First-principles data

orthorhombic K3Ag2O4 (#63) by r²SCAN => atomic volume 18.7 A^3/atom
cubic LaEuCoAl6 (#216) by PBE => magnetic moment per atom 0.00 μB/atom
hexagonal Tb(OH)3 by r²SCAN (remark: 4f levels left out) => calculated band gap E_g 4.33 eV
orthorhombic Fe2NiPt2 (#44) by r²SCAN => atomic volume 13.3 A^3/atom
Cs4SrCl6 (R-3c), compare: mixture by PBE against the same mixture => formation energy from competing phases (GGA-PBE) -40 meV atom⁻¹
Rb2Ba2BiI3 (R-3m) by r2SCAN+rVV10 => volumetric mass density 4.54 g/cm³, energy above the lowest-energy combination of other phases 0 meV atom⁻¹, cohesive energy (E_coh) 3.27 eV per atom
monoclinic CsLaCu2Se4 (#7) by r2SCAN+rVV10 => atomic volume 25.2 A^3/atom
NaIn (Fd-3m) by r²SCAN => volumetric mass density 4.66 g/cm³, cohesive energy (E_coh) 1.99 eV per atom, DOS at the Fermi level 0.14 per eV per atom [observed: density = 4.7 g/cm³ (B32)]